Compound, Symmetry, System, Method, Remark, Result
Zr5S2, C2/c, -, LDA, doubtful: it includes the strain energy of another functional's geometry, ΔH_f -1.09 eV per atom
monoclinic MoReS4, No. 12, -, r2SCAN+D3(BJ), -, mean density of states in a window of roughly ±0.4 eV centred on E_F 0.422 states/eV per atom
orthorhombic ZrNb2Mo2, No. 63, "(001) surface plane, slab thickness = 7.0 Å", r2SCAN+rVV10, -, electron work function 4.73 eV
NiTa2Se6, C2/m, "sheet, 1 layer", GGA-PBEsol, -, mean density of states in a window of roughly ±0.2 eV centred on E_F 0.218 states/eV per atom
orthorhombic RuAgO3, No. 47, "neutral vacant O site (Va_O) (4-fold site), 30-atom supercell, elemental reference states", HSE, doubtful: it includes the strain energy of another functional's geometry, defect formation enthalpy ΔH_f 2.23 eV
tetragonal SrAgGe3, No. 107, -, GGA-PBEsol, -, ΔH_f -0.34 eV per atom
β-MgMoO4, C2/m, -, r²SCAN, -, lattice parameter a 10.29 angstrom; b lattice parameter 9.277 angstrom; lattice parameter c 7.041 angstrom
rhombohedral Mo6Cr7, No. 166, -, r²SCAN, without LO-TO splitting, ω_max(Γ) 392 cm⁻¹
tetragonal Ti5Co4Cu, No. 123, -, EAM (force field), -, volume per atom 14.3 Å3/atom
hexagonal ordered Na0.5Li0.5O, No. 187, -, r2SCAN50, -, calculated bandgap energy 7.67 eV
rhombohedral K4Au7Ge2, No. 166, "Si at the Ge position (Si_Ge), 1 of 4 replaced", BLYP, doubtful: it includes the strain energy of another functional's geometry, substitution energy E_sub -0.25 eV
M-type gadolinium tantalate, -, "(010) surface plane, slab thickness = 16.5 Å", HSE, -, ionization energy 8.06 eV
cubic Mg4VN4, No. 215, -, LDA, -, mean density of states in a window of roughly ±0.4 eV centred on E_F 0.394 states/eV per atom; spin polarization near E_F 70.42 %; maximum local spin moment 0.767 Bohr magnetons
tetragonal TiAu4, No. 87, "(100) surface plane, slab thickness = 12.9 Å", PET-MAD-S 1.6 (machine-learned potential), -, surface formation energy 1.63 J/m²
tetragonal V3B2, No. 127, -, HSE12s, -, mean density of states in a window of roughly ±0.4 eV centred on E_F 0.247 states/eV per atom
cubic uranium arsenide (UAs), No. 221, "(110) surface plane, slab thickness = 14.6 Å", GGA-PBEsol, -, mean density of states in a window of roughly ±0.2 eV centred on E_F 2.448 states/eV per atom; spin polarization near E_F 81.96 %
monoclinic Ag3Co3Al2, No. 6, -, HSE, -, mean density of states in a window of roughly ±0.4 eV centred on E_F 0.296 states/eV per atom; spin polarization near E_F -4.36 %; maximum local spin moment 2.067 Bohr magnetons
monoclinic Mn2Ag2AsS6, No. 12, "(110) surface plane, slab thickness = 5.1 Å", PET-OMat-S (machine-learned potential), not the ground state, surface formation energy 0.48 J/m²
trigonal BaBePH, No. 156, -, rVV10+SOC, -, ΔH_f -0.72 eV per atom
rhombohedral ordered ZnS0.75Te0.25, No. 160, "(11-20) surface plane, slab thickness = 3.9 Å", HSE, -, calculated bandgap energy 3.75 eV
monoclinic Ag4Zn, No. 12, "Cu at the Ag position (Cu_Ag) (next to 8 Ag and 4 Zn), 1 of 28 replaced", N12, doubtful: it includes the strain energy of another functional's geometry, substitution energy E_sub 0.18 eV
Ti3TaNb, -, "(110) film, about 10 Å thick (on the ordered crystal's own axes), with Hf for the outermost Nb", HSE, -, electron work function 3.41 eV
triclinic ordered KIn0.75Ga0.25S2, No. 1, -, MACE-MPA-0 (machine-learned potential), -, ΔH_f -0.95 eV per atom
BaSrPtSi, -, "slab cut parallel to the (11-20) plane, slab thickness of about 11 Å, surface indexed in the ordered cell", r²SCAN, -, mean density of states in a window of roughly ±0.2 eV centred on E_F 0.755 states/eV per atom